DFT results

With r²SCAN+rVV10, we obtain for a wurtzite-phase Zn0.67Mg0.33O (0001) layer between two grounded Hf (0001) contacts (8 cation layers thick, ordered alloy with zigzag minority-cation chains, hcp Hf strained to match the film, single domain) (remark: not checked against measurements; an interface reacted) an out-of-plane strain at the film center relative to bulk with the same in-plane lattice parameters of 0.1 %.

With r²SCAN+rVV10, we obtain for ferroelectric t-PbZr0.5Ti0.5O3(001) (P4mm) between (001)-oriented vanadium plates with no voltage across them (16 cation planes thick, ending in (Zr,Ti)O2 below and PbO above, ordered alloy, bcc V strained to fit the film, single domain, polarized away from the top interface) (remark: not checked against measurements; the electrode is strained by up to 5.3%; an interface reacted) an out-of-plane strain at the film center relative to bulk with the same in-plane lattice parameters of -1.0 %.

Calculations on wurtzite ZnO(0001) sandwiched between short-circuited N-terminated WN(0001) electrodes (tFE = 8 cation layers, WN (NiAs type) strained to match the FE, single domain, abrupt metal/FE interfaces) with r²SCAN+rVV10 (remark: not checked against measurements; an electrode reconstructed) yield an out-of-plane strain at the film center relative to bulk with the same in-plane lattice parameters of 0.0 %.